DFT results

compound & space group & functional & result & experimental value \\
\hline
GaCmO3 & Pnma & r2SCAN shifted to the HSE06 gap & refractive index at long wavelengths 2.09; electronic permittivity 4.36; refractive index at 589 nm 2.12; birefringence at long wavelengths 0.025; birefringence at 589 nm 0.027; Abbe number 45 & - \\
MgCoP$_{2}$O$_{7}$ & P$\bar{1}$, no. 2 & r2SCAN+U shifted to the HSE06 gap & refractive index at long wavelengths 1.65; electronic permittivity 2.73; refractive index at 589 nm 1.67; birefringence at long wavelengths 0.035; birefringence at 589 nm 0.037; Abbe number 67 & - \\
LiSr$_{2}$CoN$_{2}$ & P4$_{2}$/mnm, no. 136 & r2SCAN shifted to the HSE06 gap & refractive index at long wavelengths 2.52; electronic permittivity 6.36; refractive index at 589 nm 3.17; birefringence at long wavelengths 0.025; birefringence at 589 nm 0.220; onset of direct absorption at 1 per μm 1.72 eV & - \\
defect chalcopyrite CdGa$_{2}$S$_{4}$ & - & r2SCAN shifted to the HSE06 gap & refractive index at long wavelengths 2.31; electronic permittivity 5.33; refractive index at 589 nm 2.41; birefringence at long wavelengths 0.018; birefringence at 589 nm 0.016; Abbe number 16 & refractive index 2.3 (single crystal, at 500 nm, in the basal plane), electronic permittivity 6.2 (along c, 300 K) \\
GaAmTeO6 & P-31c & r2SCAN shifted to the HSE06 gap & refractive index at long wavelengths 1.88; electronic permittivity 3.54; refractive index at 589 nm 1.92; birefringence at long wavelengths 0.009; birefringence at 589 nm 0.019; Abbe number 27 & - \\
LiVP$_{2}$Se$_{6}$ & C2, no. 5 & r2SCAN+rVV10 shifted to the HSE06 gap & refractive index at long wavelengths 2.70; electronic permittivity 7.32; refractive index at 589 nm 2.92; birefringence at long wavelengths 0.386; birefringence at 589 nm 0.434; onset of direct absorption at 1 per μm 1.56 eV & - \\
C$_{20}$H$_{18}$S$_{2}$ & Cmc2$_{1}$, no. 36 & r2SCAN+rVV10 shifted to the HSE06 gap & refractive index at long wavelengths 1.84; electronic permittivity 3.40; refractive index at 589 nm 1.90; birefringence at long wavelengths 0.270; birefringence at 589 nm 0.316; Abbe number 20 & - \\
C$_{8}$H$_{36}$N$_{4}$O$_{16}$P$_{4}$ & P$\bar{1}$, no. 2 & r2SCAN+rVV10 shifted to the HSE06 gap & refractive index at long wavelengths 1.56; electronic permittivity 2.43; refractive index at 589 nm 1.57; birefringence at long wavelengths 0.044; birefringence at 589 nm 0.045; Abbe number 75 & - \\
BaGdCl$_{5}$ & C2/c, no. 15 & r2SCAN+rVV10 shifted to the HSE06 gap & refractive index at long wavelengths 1.83; electronic permittivity 3.33; refractive index at 589 nm 1.85; birefringence at long wavelengths 0.033; birefringence at 589 nm 0.035; Abbe number 48 & - \\
Ba$_{4}$(HF$_{2}$)(PF$_{6}$)$_{3}$F$_{4}$ & P$\bar{1}$, no. 2 & r2SCAN shifted to the HSE06 gap & refractive index at long wavelengths 1.45; electronic permittivity 2.10; refractive index at 589 nm 1.45; birefringence at long wavelengths 0.030; birefringence at 589 nm 0.031; Abbe number 110 & - \\
Sr2SF2 & P-3m1 & r2SCAN shifted to the HSE06 gap & refractive index at long wavelengths 1.77; electronic permittivity 3.12; refractive index at 589 nm 1.80; birefringence at long wavelengths 0.010; birefringence at 589 nm 0.010; Abbe number 32 & - \\
Fr$_{2}$PbI$_{2}$Cl$_{2}$ & I4/mmm, no. 139 & r2SCAN+rVV10 shifted to the HSE06 gap & refractive index at long wavelengths 1.94; electronic permittivity 3.77; refractive index at 589 nm 2.03; birefringence at long wavelengths 0.115; birefringence at 589 nm 0.139; Abbe number 14 & - \\
Cs$_{3}$Ca$_{2}$Br$_{7}$ & I4/mmm, no. 139 & r2SCAN+rVV10 shifted to the HSE06 gap & refractive index at long wavelengths 1.70; electronic permittivity 2.90; refractive index at 589 nm 1.73; birefringence at long wavelengths 0.005; birefringence at 589 nm 0.005; Abbe number 36 & - \\
Ho$_{2}$SiAt$_{2}$ & R$\bar{3}$m, no. 166 & r2SCAN+rVV10 shifted to the HSE06 gap & refractive index at long wavelengths 3.53; electronic permittivity 12.5; refractive index at 589 nm 2.35; birefringence at long wavelengths 0.892; birefringence at 589 nm 1.472; onset of direct absorption at 1 per μm 0.87 eV & - \\
NaLiMn(CO$_{3}$)(PO$_{4}$) & P2$_{1}$, no. 4 & r2SCAN+U shifted to the HSE06 gap & refractive index at long wavelengths 1.68; electronic permittivity 2.82; refractive index at 589 nm 1.73; birefringence at long wavelengths 0.172; birefringence at 589 nm 0.216; Abbe number 11 & - \\
Li$_{2}$ZnRhF$_{8}$ & Cmmm, no. 65 & r2SCAN shifted to the HSE06 gap & refractive index at long wavelengths 1.66; electronic permittivity 2.75; refractive index at 589 nm 1.76; birefringence at long wavelengths 0.101; birefringence at 589 nm 0.135; onset of direct absorption at 1 per μm 2.21 eV & - \\